## In2Ga4PSb5 (Pm), neutral Ga vacancy (site 4 of 4), 24-atom cell, from the pure elements
PBE results
formation energy E_f: 2.26 eV